First-principles data

Task: estimate the r²SCAN result for a film of PtCoO₂ on 3C-SiC(110).
Answer: interface energy -0.39 J/m²

Task: estimate the HSE result for N_Ge at the NiGe(101)/Ge(111) interface (at a coverage of 1.79 × 10¹⁴ atoms cm⁻²) (remark: another sort of site lies lower; an idealized interface; the same calculation in r2SCAN failed its lab check).
Answer: energy relative to the main interface site (in place of Ge, in the interior of Ge) 2.15 eV, energy relative to the main interface site (in place of Ge, in the third atomic layer of Ge) 1.80 eV, energy relative to the main interface site (in place of Ge, in the first atomic layer of NiGe) 0.00 eV, energy relative to the main interface site (as an interstitial, in the interface) -0.07 eV and energy relative to the main interface site (in place of Ge, in the interior of NiGe) 2.56 eV

Task: estimate the HSE result for Pt in place of Al at the interface of Al(001) on Si(001) (1.69×10¹⁴ per cm²) (remark: the contact is strongly strained; an idealized interface; the same calculation in r2SCAN failed its lab check).
Answer: energy relative to the main interface site (in place of Al, in the second atomic layer of Al) 0.00 eV and energy relative to the main interface site (in place of Al, in the interior of Al) 0.39 eV

Task: estimate the r²SCAN with HSE06 band edges result for V3Pd on AlGaN2(10-10) (remark: this method failed its lab check).
Answer: electron barrier 1.57 eV and hole barrier 2.62 eV

Task: estimate the r²SCAN with HSE06 band edges result for NbB2 on 6H-SiC(0001) (remark: this method failed its lab check).
Answer: electron barrier 0.05 eV and hole barrier 2.86 eV

Q: What does r²SCAN with HSE06 band edges give for a film of Ti₂Pd on 6H-SiC(0001) (remark: this method failed its lab check)?
A: The electron barrier is 0.76 eV and the hole barrier is 2.15 eV.

Task: estimate the r²SCAN with HSE06 band edges result for a film of LaIr₅ on BP(110) (remark: this method failed its lab check).
Answer: electron barrier 1.44 eV and hole barrier 0.51 eV

Q: What does r²SCAN with hybrid band edges give for the a-Ge₀.₆Sc₀.₄O₁.₈/GaN heterojunction (remark: a learned potential made the glass)?
A: The hole barrier is 1.396 eV.

Task: estimate the r²SCAN result for a-HfO₂ covered by crystalline TiN, with 4.5 O/nm² at the interface (remark: a learned potential made the glass; this method failed its lab check).
Answer: effective work function 5.116 eV

Task: estimate the r²SCAN result for the P-on-N substitutional defect at the interface of In₀.₂₅Ga₀.₇₅N on (0001)-oriented GaN (at a coverage of 0.71 × 10¹⁴ atoms cm⁻²).
Answer: segregation energy (from the interior of GaN) -0.48 eV, segregation energy (from the interior of In0.25Ga0.75N) -0.09 eV and shift of the band offsets (In0.25Ga0.75N less GaN) -0.04 eV

Task: estimate the r²SCAN with HSE06 band edges result for a film of Yb on ZnO(101̄0) (remark: this method failed its lab check).
Answer: electron barrier -0.13 eV and hole barrier 2.63 eV

Task: estimate the r²SCAN+rVV10 with HSE06 band edges result for RhTe(101̄0) on top of cubic CdS(110) (remark: this method failed a lab check: a barrier's change between two metals on one substrate).
Answer: electron barrier 0.27 eV and hole barrier 1.84 eV